First-principles data

r2SCAN predicts that PdCo<sub>3</sub>Fe (P-1) has a magnetization M of 1.7 μB per atom.

HSE06 gives MnPtTe (R3m) (-1.5% uniaxial strain along [1-100], other dimensions held) a magnetization M of 0.0 μB per atom.

r2SCAN predicts that BiFeCu (P4/nmm) (-0.8% strain applied along the [001] axis) has a magnetization M of 0.9 μB per atom.

LDA+U gives CoCu<sub>2</sub>I<sub>4</sub> (Fmm2) a magnetization M of 0.0 μB per atom.

PBEsol gives Ni<sub>5</sub>Co<sub>2</sub>Fe<sub>5</sub> (C2/m) a magnetization M of 1.6 μB per atom.

r2SCAN predicts that Y2V2O7 (Fd-3m) (+2.25% biaxial strain in the (111) plane) has a magnetization M of 0.2 μB per atom.

r2SCAN gives SnU (R-3m) (+2.4% strain applied along the [0001] axis) a magnetization M of 1.2 μB per atom.

PBEsol gives IrMn<sub>3</sub>Ti<sub>2</sub>Hf<sub>2</sub> (Pmmm) (+1.6% (100) biaxial strain) a magnetization M of 0.1 μB per atom.

HSE06 predicts that PtPd<sub>3</sub>CoCu<sub>5</sub> (Pmm2) has a magnetization M of 0.2 μB per atom.

PBEsol predicts that Bi<sub>2</sub>ZnNi<sub>9</sub> (P4/mmm) has a magnetization M of 0.0 μB per atom.

mBEEF gives Ni<sub>3</sub>Pd<sub>3</sub>Fe<sub>2</sub> (Pmmm) (-3% (001) biaxial strain) a magnetization M of 1.2 μB per atom.

OFR2 predicts that MnNi6Zn (P-6m2) (-3.6% uniaxial strain along [1-100], other dimensions held) has a magnetization M of 0.8 μB per atom.